Calculated properties

Calculations on the etch step (*Si)(*SiF)2SiF + HCl(g) → (*Si)(*SiF)SiClF + *SiHF (HCl breaking the Si-Si chain bond) on fluorine-terminated silicon (110) with one Si-F bond per top-layer atom (1.25 nm² cell) with HSE06-D3(BJ)//r2SCAN+rVV10 with a ωB97M-V cluster correction (remark: not checked against measurements) yield an energy of adsorption before reaction (negative = favourable) of -0.20 eV and a reaction energy from separated reactants to product of 0.11 eV.
With DFT-r2SCAN, we obtain for a Zn atom (bonded to 4 O; 3.38 Å from the defect) at an O vacancy (charge 0; the missing O was bonded to 1 In and 2 Ga; nearest metals In at 1.6 Å, Ga at 1.7 Å, Ga at 2.2 Å, Zn at 3.4 Å and Zn at 3.5 Å) in amorphous In-Ga-Zn oxide (In:Ga:Zn = 2:1:1) (remark: such values missed their lab check; a learned potential made the glass) a nuclear quadrupole coupling constant C_Q of ⁶⁷Zn of 24.3 MHz and a quadrupolar asymmetry parameter η_Q of 0.88.
With HSE06-D3//r2SCAN+rVV10, we obtain for Ta(NtBu)(NEt2)3 adsorbed on bare AlN(10-10) (coverage 0.59 per nm², intact) (remark: not checked against measurements; partly dissociated, with a bond stretched by over 18%) a binding energy to the surface (negative if bound) of -5.16 eV.
With harmonic transition-state theory on r2SCAN+rVV10//rev-vdW-DF2, we obtain for the reaction TiO(CH3CH(CH3)O)2* → Ti(CH3CH(CH3)O)2* + O* on N/Ti-terminated TiN(100) (remark: the same calculation in rev-vdW-DF2 missed its lab check on barriers) a log10(k_1/s⁻¹), forward step, T = 200 °C of -15.7, a log10(k_1/s⁻¹), forward step, T = 300 °C of -10.6, a log10(k_1/s⁻¹), forward step, T = 400 °C of -7.0 and a log10 of the reverse rate coefficient in s⁻¹ per surface site at 300 °C, for unit coverages of the reacting species of 4.7.
With DFT-r2SCAN, we obtain for a pristine Si-O bond near the interface of HfO₂/SiO₂ on Si-lattice-strained Si₀.₇₅Ge₀.₂₅(001) (1.7 Å into the amorphous SiO2 from interface 1, the upper (001) face of Si0.75Ge0.25 against SiO2, total charge 0, reaction: among the atoms of Si-O + H2, a step that breaks Hf-H and H-H and forms O-H and Si-H) (remark: one path at one site in one model; a more direct path may be much lower; only H's modes are counted; not checked against measurements) a ZPE correction to E_a,fwd with ordinary hydrogen (protium) of 0.025 eV, a zero-point vibrational energy (ZPVE) correction to the forward barrier height, deuterium case of 0.017 eV, a ZPE correction to the reverse activation energy (H) of -0.132 eV, a zero-point energy correction to the reverse barrier for deuterium of -0.093 eV, a zero-point energy correction to the reaction energy, with hydrogen of 0.157 eV and a ZPE correction to the reaction energy (D) of 0.111 eV.
With RPBE//r2SCAN+rVV10, we obtain for the etch step HF(g) → F (on 1 Ta) + H (on 1 OH) (HF splitting its H-F bond, starting over Ta and O) on amorphous Ta₂O₅ surface bearing 4.7 OH per square nanometer (1.27 nm² cell) (remark: not checked against measurements; one patch of a glass that a learned potential made; the surface is metastable, as it has a lower form) an E_act (adsorbed reactants → TS) of 0.69 eV, a ΔE_TS vs. isolated reactants of -0.01 eV and a reverse barrier height of 0.15 eV.
Calculations on interstitial O atom in the vicinity of the a-ZrO₂/a-Al₂O₃ interface (1.2 Å into the amorphous Al2O3 from interface 2, bonded to 1 Al + 1 O + 1 Zr at charge 0, bonded to 2 Al + 1 Zr at charge -2) with DFT-HSE06 (remark: one site in one model; the defect moves or rebonds away from this site; not converged with the cell's size; its depth differs with its charge; this method missed its lab check) yield a defect level (0/-2) above E_V of a-ZrO₂ of 2.16 eV, an E_CBM(a-ZrO₂) − ε(0/-2) of 2.90 eV, a defect level (0/-2) above E_V of a-Al₂O₃ of 1.81 eV and an E_CBM(a-Al₂O₃) − ε(0/-2) of 3.63 eV.
With ωB97M-V//ωB97X-D3(BJ), we obtain for the AlCl₂ + GeH₃Cl abstraction channel of the gas-phase AlCl₃ + GeH₃ reaction an Eckart tunnelling correction κ for the highest-energy TS at 100 °C of 1.1, an Eckart tunnelling correction κ for the highest-energy TS at 200 °C of 1.1, an Eckart tunnelling correction κ for the highest-energy TS at 300 °C of 1 and an Eckart tunnelling correction κ for the highest-energy TS at 400 °C of 1.
With optB86b-vdW on r2SCAN geometries, we obtain for Zr impurity in Ti₅Si₃ (pentatitanium trisilicide) (space group P6₃/mcm, #193) (rich limits set by the pure elements or spontaneous vacancies, ignoring other compounds) (remark: the same calculation in r2SCAN missed its lab check; this route is in doubt) an equilibrium activation energy Q for diffusion via Ti vacancies in the Ti-rich limit, measured from its lowest-energy site of 5.60 eV and an activation energy for Ti-vacancy-mediated diffusion at equilibrium under Si-rich conditions, referenced to the most stable site of 4.36 eV.
Calculations on substitutional zirconium on the magnesium site (ZrMg) in ordered Mg₀.₇₅Cd₀.₂₅Te (space group P-43m, #215) (an ordered alloy) with r2SCAN+rVV10 with HSE06 band edges yield a ZPL of the conduction-band-to-defect transition (initial charge state +2) of 1.58 eV, a lattice reorganization energy λ (e⁻ capture, initial q = +2) of 0.20 eV, a mean energy of the phonons coupled to electron capture by a center of charge +2 of 23 meV, a lower limit on the Huang–Rhys factor for electron capture by a center of charge +2 of 8.9, a classical barrier for electron capture by multiphonon emission at a center of charge +2 of 2.31 eV and a full width at half maximum of the emission band at 300 K for electron capture at charge +2 of 0.25 eV.
With harmonic transition-state theory on RPBE//rev-vdW-DF2, we obtain for the reaction Rh(acac)(CO)2* → Rh(CO)2* + acac* on Rh(211) precovered with 7.3 CO per nm² (1.78 nm² cell, acac: acetylacetonate) (remark: may be too fast, as any rise to the separated fragments isn't counted; the reactant is unbound in this method, so this means little) a log10(k_1/s⁻¹), forward step, T = 200 °C of 10.3, a log10(k_1/s⁻¹), forward step, T = 300 °C of 10.8 and a log10(k_1/s⁻¹), forward step, T = 400 °C of 11.2.
Calculations on an O atom (neighbours Ga at 1.75 Å (which has 3 O), Zn at 1.89 Å (4 O), Zn at 1.91 Å (4 O); 3.47 Å from the defect) at an O vacancy (charge +2; the missing O was bonded to 2 Ga and 1 Zn; nearest metals Zn at 2.0 Å, Ga at 2.2 Å, Ga at 2.9 Å, Zn at 3.3 Å and Ga at 3.5 Å) in a-Ga-Zn-O (cation ratio Ga:Zn = 1:1) with LAK ΔSCF on r2SCAN geometries (remark: not checked against measurements; a learned potential made the glass; without the cell's charged background, about 0.2 eV higher per unit of positive charge) yield an O 1s core-level binding energy shift relative to the O average in the defect-free film of 0.90 eV.